Be3 Mg1 Po4 [P-43m] was studied in PBEsol, where its longitudinal speed of sound in a polycrystal equals 3.310 km/s, its transverse speed of sound in a polycrystal equals 1.785 km/s and its elastic Debye temperature equals 196.7 K. Within r²SCAN, Bi1 Pd2(10-10) [P-62m] (6.7 Å thin film) is found to have a mean distance to the nearest neighbour of 2.712 Å, a distance between the film's outermost nuclei of 4.639 Å and a shortest distance between two atoms of 2.674 Å. Ge2 La2 Pd1 [C2/m] was studied in HSE06, where its calculated band gap equals 0.00 eV. Within r²SCAN, a 2D sheet of S3 Se3 Ti1 Zr2 is found to have a calculated widest gap near the Fermi level of 0.546 eV and a calculated gap between filled and empty levels of 0.546 eV. Within MS-PBEl, Bi1 Ca1 Pd1(110) [F-43m] (7.1 Å thin film) (remark: doubtful: it includes the strain energy of another functional's geometry) is found to have a surface energy of 0.71 J/m². The (101) surface of MgZrAg [P4/nmm] (12.6 Å film) was studied in HSE06, where its work function equals 3.35 eV. Within r2SCAN+SOC, a neutral Sb-on-As antisite (site 1 of 2) in Y6Sb2As3Te [P-1] (36-atom cell, from the pure elements) (remark: doubtful: it includes the strain energy of another functional's geometry) is found to have a formation energy of 1.06 eV. Within HSE06, Fe1 Pd1 Pt4 [P4/mmm] is found to have a calculated band gap of 0.00 eV. Within HSE06, the (010) surface of Ta5Mo3 [C2/m] (6.4 Å film) is found to have a work function of 3.92 eV. Au2 Sc1 Y2 [P4/mbm] was studied in r²SCAN, where its lattice constant a equals 8.000 Å, its lattice constant c equals 3.754 Å, its density equals 8.525 g/cm³, its mean distance to the nearest neighbour equals 2.971 Å and its shortest distance between two atoms equals 2.937 Å. Within r2SCAN+rVV10, Al5 Rh1 Ti1 [P4/mmm] is found to have a density of states within about 0.4 eV of the Fermi level of 0.361 states/eV per atom. Within LDA, Co1 Ga1 Mn1 Nb1(110) [F-43m] (4.2 Å thin film) is found to have a work function of 4.33 eV. In6 Ir4 Sr1(001) [I-42m] (5.0 Å thin film) was studied in PBEsol, where its work function equals 4.29 eV. Within HISS+SOC, C1 Hf2 N4(11-20) [P-3m1] (3.5 Å thin film) is found to have a calculated smallest direct gap of 3.132 eV. Au1 Li1 P2(010) [C2/m] (11.3 Å thin film) was studied in LDA, where its work function equals 4.90 eV. Within r2SCAN+D3(BJ), C1 S3 Y4(100) [I4/mmm] (10.8 Å thin film) is found to have a surface energy of 0.90 J/m².